Simulation summary

With SCAN, we obtain for a neutral Rh-on-Zr antisite in MgZrRhNi (space group F-43m) (32-atom cell) a density of states within about 0.4 eV of the Fermi energy of 0.640 states/eV per atom. Calculations on Pb substituting for Bi (5-fold site) in Ba2SrPd4Bi3 (space group C222) (1 in 9) with mBEEF (remark: doubtful: it includes the strain energy of another functional's geometry) yield a substitutional energy of 0.35 eV. With GGA-PBEsol, we obtain for a rhodium substitutional on cobalt (site 1 of 2) in RuCo4Cu9 (space group P-6m2) (25% Rh-doped) a lattice constant a of 2.534 angstrom, a lattice parameter c of 29.23 angstrom, an average bond length at the dopant site (12 nearest neighbors) of 2.583 angstrom and a relative change in volume per atom of 2.639 %. Calculations on TaNb3As2P2 (space group C2) with r2SCAN+SOC yield a density of states within about 0.4 eV of the Fermi energy of 0.224 states/eV per atom. Calculations on CaZnSi2N4 (space group I-4) with GGA-PBEsol yield an incompressibility of 162 GPa. With HSE06 hybrid DFT, we obtain for Ni2AlSi2Ge (space group P21) a density of states within about 0.4 eV of the Fermi energy of 0.164 states/eV per atom and an alloy formation enthalpy from the C2221 parent compounds Ni2AlGe3 and Ni2AlSi3 of 5.870 meV per atom. With MACE-MPA-0 (machine-learned potential), we obtain for Sc7WSi16 (space group P-1) (pair in the close arrangement) a pair interaction energy E_int (negative values indicate attraction) of -0.007 eV. Calculations on a (110)-oriented Pt2Ni3Al5 surface (space group P4/mmm) (6.3 Å thick film) with optPBE-vdW yield a work function of 4.89 eV. Calculations on a (10-10)-oriented YAgSe2 surface (space group P-3m1) (13.9 Å thick film) with HSE06 hybrid DFT yield an electron affinity of 3.92 eV. Calculations on a neutral O vacancy (1-fold site) in RbKI2O6 (space group Pm) (30-atom cell, from the pure elements) with r2SCAN+D3(BJ)-ATM yield a formation energy E_f of 1.75 eV. Calculations on La2TiIr4P3 (space group P-4m2) with GGA-PBEsol yield a density of states within about 0.4 eV of the Fermi energy of 0.542 states/eV per atom. With r2SCAN meta-GGA, we obtain for Ta substituting for Nb in K2NbSnO6 (space group Fm-3m) (1 in 4) (remark: doubtful) a substitutional energy of -0.75 eV. With r2SCAN meta-GGA, we obtain for a (001)-oriented Pt5Ni7 surface (space group C2/m) (5.5 Å thick film) a total magnetic moment per atom of 0.71 Bohr magnetons per atom. Calculations on a (100)-oriented Y2RhNiAl surface (space group Imm2) (8.2 Å thick film) with GGA-PBEsol yield a density of states within about 0.2 eV of the Fermi energy of 0.864 states/eV per atom. As measured, undoped CaTiO3 (Pnma) has a band gap of 3.5 eV (approximate value). With TASK, we obtain for Bi substituting for Ca in orthorhombic CaTiO3 (space group Pnma) (25% Bi) (remark: doubtful) a theoretical maximum bandgap in the neighbourhood of the Fermi energy of 3.129 eV. Calculations on a bismuth substitutional on tellurium (next to 3 Cd and 1 Mg) in MgCd3S3Te (space group Cm) (substituted fraction x = 1/4) with TASK (remark: doubtful) yield a net μ_spin per cell of 0.333 μB and a maximum spin magnetic moment on a single atom of 0.084 μB. With GGA-PBEsol, we obtain for CuBiO3 (space group P21/c) an incompressibility of 41 GPa. Calculations on a germanium substitutional on tin in niggliite (PtSn) (25% Ge-doped) with r2SCAN+rVV10 yield a density of states within about 0.4 eV of the Fermi energy of 0.364 states/eV per atom. With r2SCAN+D4, we obtain for a gallium substitutional on mercury (site 3 of 4) in CdHg2Te3 (space group Pm) (substituted fraction x = 1/8) a substitutional energy of 0.18 eV. Calculations on the neutral nickel vacancy in Nb3Ni (space group Pm-3n) (supercell size: 32 atoms) with GGA-PBEsol yield a density of states within about 0.4 eV of the Fermi energy of 1.147 states/eV per atom. With PBEsol+D3(BJ), we obtain for cubic antiperovskite Na3SeH a Hill shear modulus of 26.77 GPa, an E_VRH of 63.59 GPa, an elastic modulus C11 of 72.11 GPa, an elastic modulus C12 of 14.87 GPa, an elastic modulus C44 of 25.60 GPa and a Poisson's ratio ν_H in the Hill approximation of 0.188. With PET-MAD-S 1.6 (machine-learned potential), we obtain for a palladium substitutional on platinum in Mg4IrPtAl2 (space group P-6m2) (substituted fraction x = 1/4) a substitutional energy of 0.99 eV. With r2SCAN meta-GGA, we obtain for a (110)-oriented RbCl2F surface (space group P4/mmm) (14.0 Å thick film) a surface energy per unit area of 0.11 J/m^2. Experiment gives Cd0.4Zn0.6O (alloy, wurtzite, P63mc) an optical gap of 2.95 eV (direct, electrodeposited polycrystalline film, optical transmission). With HSE06 hybrid DFT, we obtain for Ag substituting for Cd in Cd2Zn3O5 (space group Imm2) (1 in 6) a theoretical maximum bandgap in the neighbourhood of the Fermi energy of 1.030 eV, a theoretical ε(lowest unoccupied) − ε(highest occupied) of 1.030 eV, a net μ_spin per cell of 1 μB and a maximum spin magnetic moment on a single atom of 0.380 μB.